Q: What does optB86b-vdW give for a stack of α-In2Se3 (fourfold side up), α-In2Se3 (fourfold side down) and α-In2Se3 (fourfold side down) (bottom to top) in AcBbA CbBaC AbBcA stacking (stacking listed bottom to top, anions in uppercase) (remark: not checked against measurements; rough, as the gap is nearly or fully closed)?
A: The interlayer gap d between layers 1 and 2 from the bottom, measured between facing atomic planes is 2.954 angstrom and the interlayer gap d between layers 2 and 3 from the bottom, measured between facing atomic planes is 2.970 angstrom.

Task: estimate the r²SCAN+rVV10 result for a trilayer with MoS2 outer layers, a WS2 middle layer and an AbA CaC AbA arrangement (stacking listed bottom to top, anions in uppercase, layers strained to a common in-plane lattice constant) (remark: not checked against measurements).
Answer: interlayer gap d between layers 1 and 2 from the bottom, measured between facing atomic planes 3.113 angstrom and interlayer gap d between layers 2 and 3 from the bottom, measured between facing atomic planes 3.113 angstrom

Q: What does DFT (LDA) give for a 3-layer stack of InSe in AbbA CaaC AbbA stacking (stacking listed bottom to top, anions in uppercase) (remark: not checked against measurements)?
A: The interlayer gap d between layers 1 and 2 from the bottom, measured between facing atomic planes is 2.873 angstrom and the interlayer gap d between layers 2 and 3 from the bottom, measured between facing atomic planes is 2.873 angstrom.

Task: estimate the optB86b-vdW result for a stack of MoSe2, MoSe2 and WSe2 (bottom to top) in AbA BaB AcA stacking (sites lettered from the bottom, anions in capitals, strained to a common lattice) (remark: not checked against measurements).
Answer: interlayer gap d between layers 1 and 2 from the bottom, measured between facing atomic planes 3.172 angstrom and interlayer gap d between layers 2 and 3 from the bottom, measured between facing atomic planes 3.186 angstrom

Task: estimate the r²SCAN+rVV10 result for a 5-layer stack of BN in Ab Bc Ca Ab Bc stacking (stacking listed bottom to top, anions in uppercase).
Answer: interlayer gap d between layers 1 and 2 from the bottom, measured between facing atomic planes 3.277 angstrom, interlayer gap d between layers 2 and 3 from the bottom, measured between facing atomic planes 3.264 angstrom, interlayer gap d between layers 3 and 4 from the bottom, measured between facing atomic planes 3.264 angstrom and interlayer gap d between layers 4 and 5 from the bottom, measured between facing atomic planes 3.277 angstrom

Q: What does r²SCAN+rVV10 give for a 5-layer stack of WSe2 in AbA BcB CaC BcB AbA stacking (sites lettered from the bottom, anions in capitals)?
A: The interlayer gap d between layers 1 and 2 from the bottom, measured between facing atomic planes is 3.278 angstrom, the interlayer gap d between layers 2 and 3 from the bottom, measured between facing atomic planes is 3.270 angstrom, the interlayer gap d between layers 3 and 4 from the bottom, measured between facing atomic planes is 3.270 angstrom and the interlayer gap d between layers 4 and 5 from the bottom, measured between facing atomic planes is 3.278 angstrom.

Task: estimate the r²SCAN+rVV10 result for a 4-layer stack of H-MoTe2 in AbA BaB AcA CaC stacking (sites lettered from the bottom, anions in capitals).
Answer: interlayer gap d between layers 1 and 2 from the bottom, measured between facing atomic planes 3.529 angstrom, interlayer gap d between layers 2 and 3 from the bottom, measured between facing atomic planes 3.567 angstrom and interlayer gap d between layers 3 and 4 from the bottom, measured between facing atomic planes 3.528 angstrom

Q: What does rev-vdW-DF2 give for a 5-layer stack of MoS2 in AbA BcB CaC BcB AbA stacking (stacking listed bottom to top, anions in uppercase) (remark: not checked against measurements)?
A: The interlayer gap d between layers 1 and 2 from the bottom, measured between facing atomic planes is 3.018 angstrom, the interlayer gap d between layers 2 and 3 from the bottom, measured between facing atomic planes is 3.017 angstrom, the interlayer gap d between layers 3 and 4 from the bottom, measured between facing atomic planes is 3.017 angstrom and the interlayer gap d between layers 4 and 5 from the bottom, measured between facing atomic planes is 3.018 angstrom.